First-principles data

We ran GGA-PBEsol on Co3Pt5 (P4/mmm) and found that its C13 is 197.6 GPa, its C33 is 359.1 GPa, its C44 is 133.0 GPa, its largest atomic spin magnetic moment is 1.984 Bohr magnetons, its ν (Hill average) is 0.303 and its longitudinal wave velocity of the polycrystalline aggregate is 4.863 km s⁻¹. We ran GGA-PBEsol on Rh₄Ni₅ (I4/mmm, No. 139) and found that its C13 is 194.5 GPa, its C33 is 334.8 GPa, its C44 is 156.8 GPa, its largest atomic spin magnetic moment is 0.635 Bohr magnetons, its ν (Hill average) is 0.295 and its longitudinal wave velocity of the polycrystalline aggregate is 6.084 km s⁻¹. We ran r²SCAN on V₂MnRu₃ (P4/mmm, No. 123) (remark: not the ground state) and found that its C13 is 141.2 GPa, its C33 is 313.2 GPa, its C44 is 109.0 GPa, its largest atomic spin magnetic moment is 3.973 Bohr magnetons, its ν (Hill average) is 0.288 and its longitudinal wave velocity of the polycrystalline aggregate is 6.254 km s⁻¹. When HfTiNi₂Si₂ (R3m, No. 160) is calculated with GGA-PBEsol, the C13 is 103.0 GPa, the C33 is 299.1 GPa, the C44 is 93.36 GPa, the ν (Hill average) is 0.260, the longitudinal wave velocity of the polycrystalline aggregate is 6.307 km s⁻¹ and the polycrystalline shear wave velocity is 3.594 km s⁻¹. When ZrTaRu (I4mm) is calculated with GGA-PBEsol, the C13 is 142.6 GPa, the C33 is 269.8 GPa, the C44 is 99.77 GPa, the ν (Hill average) is 0.298, the longitudinal wave velocity of the polycrystalline aggregate is 5.200 km s⁻¹ and the polycrystalline shear wave velocity is 2.789 km s⁻¹. When Ti₄VGa₃ (I4/mcm, No. 140) is calculated with GGA-PBEsol, the C13 is 78.71 GPa, the C33 is 222.3 GPa, the C44 is 51.81 GPa, the largest atomic spin magnetic moment is 0.270 Bohr magnetons, the ν (Hill average) is 0.281 and the longitudinal wave velocity of the polycrystalline aggregate is 6.130 km s⁻¹. We ran GGA-PBEsol on HfZr2N (R-3m) and found that its C13 is 70.55 GPa, its C33 is 260.0 GPa, its C44 is 35.46 GPa, its ν (Hill average) is 0.311, its longitudinal wave velocity of the polycrystalline aggregate is 4.969 km s⁻¹ and its polycrystalline shear wave velocity is 2.600 km s⁻¹. We ran GGA-PBEsol on TiCu₂ (P6₃/mmc, No. 194) and found that its C13 is 106.2 GPa, its C33 is 239.9 GPa, its C44 is 57.56 GPa, its largest atomic spin magnetic moment is 0.960 Bohr magnetons, its ν (Hill average) is 0.325 and its longitudinal wave velocity of the polycrystalline aggregate is 5.564 km s⁻¹.